We ran RPBE on V2AlC (space group P63/mmc) (MAX-phase structure, in tension along [10-10], other stresses relaxed) and found that its true stress at 15% tensile strain is 25.5 GPa, its true stress at 17.5% tensile strain is 26.5 GPa, its true stress at 20% tensile strain is 27.1 GPa, its true stress at 22.5% tensile strain is 27.6 GPa, its true stress at 25% tensile strain is 27.9 GPa and its true stress at 27.5% tensile strain is 27.9 GPa.
When the transition state of the gas-phase addition MoOCl4 + SiH3N(CH3)2 → Mo(N(CH3)2)(SiH3O)Cl4 (on the singlet potential energy surface) is calculated with ωB97X-D3(BJ), the breaking Si–N bond length is 2.30 Å, the Si–N Mayer BO (bond being broken) is 0.27, the d(Mo–N) of the forming bond is 2.08 Å, the Mo–N Mayer bond order (forming bond) is 0.77, the d(Si–O) of the forming bond is 1.74 Å and the Si–O Mayer bond order (forming bond) is 0.78.
When the band of the rock of CH3 bonded to Al (mixed with the bend of OH bonded to two Al; antisymmetric Al-C stretch of CH3 bonded to Al; the 3rd highest in wavenumber of 3 such; 7 modes per cell) at the reacting site after the step O-SiMe3* + Al2Me6 → O-Al2Me5* + SiMe4 (earlier: SiMe3(NMe2) binds at O-H and loses NMe2 as HNMe2) on hydroxyl-terminated α-Al2O3(0001) (15.3 μ-OH/nm²) (supercell cross-section 1.4 nm²) is calculated with r²SCAN+rVV10 (remark: such values missed their lab check in r2SCAN+rVV10; the product may have lower forms; less sure, as it couples to atoms that were held), the intensity-weighted harmonic frequency ΣI_iω_i/ΣI_i is 634 cm^-1 and the harmonic wavenumber with deuterium substituted for hydrogen is 505 cm^-1.
We ran HSE06 on r²SCAN+rVV10 geometries on Sr-Ti co-doped h-BN-like GaN (25% Sr, 25% Ti of cation sites), constrained to be planar (no applied stress, one SQS realization with cell contents Ga24Sr12Ti12N48) (remark: not checked against measurements) and found that its VBM relative to wurtzite, aligned at the anions is 0.11 eV and its CBM relative to wurtzite CBM (aligned at the anions) is -0.47 eV.
We ran r²SCAN+rVV10 on La/Cl co-doped ZrO2 (antipolar o-phase, Pbca, 6.25% La on cation sites, 3.12% Cl on anion sites) (no applied stress, one SQS realization with cell contents Zr30La2O62Cl2) (remark: not checked against measurements) and found that its energy relative to the polar orthorhombic Pca2_1 phase is -14.4 meV per formula unit.
When the reaction Ir(MeCp)(cod)* → Ir(cyclo[C(CH2)CHCHCHCH])(cod)* + H* on Ir(100) (cod: 1,5-cyclooctadiene) is calculated with optB88-vdW//rev-vdW-DF2 (remark: this method puts whole depositions too far uphill; an adsorbate's ring lies on the surface, and has nearly left its metal), the reaction energy relative to isolated adsorbed species, without coadsorbate interactions is -3.28 eV.
We ran r²SCAN+rVV10 on rescaled r²SCAN geometries on chlorine trapped by the titanium vacancy in AlCTi2 (space group P63/mmc, hexagonal) (remark: not checked against measurements; the lone vacancy reconstructs, with one Al atom moved from its own site to a site of Ti) and found that its log₁₀ c_v for 50% Cl trapping at 100 °C (c_v in vacancies per host atom) is -51.3, its log₁₀ c_v for 50% Cl trapping at 400 °C (c_v in vacancies per host atom) is -28.9 and its log₁₀ c_v for 50% Cl trapping at 800 °C (c_v in vacancies per host atom) is -18.5.
When the boron–phosphorus complex (B_Si–P_Si) in hafnon (HfO4Si) (charge -1, spin 1/2, about C1 symmetry, nucleus: O with 1 P at 1.68 Å and 2 Hf at 2.11 to 2.14 Å, 1.68 Å from the atom with the most spin) is calculated with HSE06 (remark: this charge is never the stable one), the smallest-magnitude principal value of the ¹⁷O hyperfine tensor is -121 MHz, the principal component of A(¹⁷O) with the second-largest magnitude is -123 MHz, the ¹⁷O HFC principal value A_ii (greatest in magnitude) is -203 MHz and the core-polarization contribution to the ¹⁷O isotropic hyperfine coupling constant is 19.8 MHz.
When a Ga atom (neighbours O at 1.77, 1.82 and 1.88 Å; H at 1.60 Å; nearest metal Zn at 2.93 Å; 1.59 Å from the defect) at an O vacancy holding one H (charge +1; as H on metal; the missing O was bonded to 2 Ga and 1 Zn; nearest metals Ga at 1.6 Å, Ga at 2.0 Å, Zn at 2.5 Å, Zn at 3.1 Å and Zn at 3.3 Å) in amorphous Ga-Zn oxide (Ga:Zn = 1:1) is calculated with r²SCAN ΔSCF (remark: not checked against measurements; a learned potential made the glass; without the cell's charged background, about 0.2 eV higher per unit of positive charge), the ΔBE(Ga 2p) relative to the Ga mean in the defect-free film is 0.25 eV.
When Ru (space group Fm-3m, cubic) (under uniaxial compression along [110], all other stress components relaxed) is calculated with r²SCAN (remark: past the first instability in r2SCAN), the separation r(Ru–Ru) of the neighboring atoms pulled apart most under compression to 16% strain is 2.775 Å.
When interstitial F in ZrC (space group Fm-3m) (F takes a site of C and pushes that atom out, under 1 bar of F2, if no compound forms) is calculated with RPBE on rescaled r²SCAN geometries (remark: not checked against measurements; beyond the dilute limit, so only a formal value), the log₁₀ solubility of F (F/host atomic ratio) at 100 °C is 1.8, the log₁₀ solubility of F (F/host atomic ratio) at 400 °C is -0.4 and the log₁₀ solubility of F (F/host atomic ratio) at 800 °C is -1.3.
When a Ge dangling bond back-bonded to three Ge atoms near the SiO2/Ge(001) interface (distance from interface 2 into the Ge: 1.0 Å) is calculated with TASK (remark: one site in one model; shallow levels aren't counted), the charge state of lowest formation energy over the whole Ge band gap is -1 e.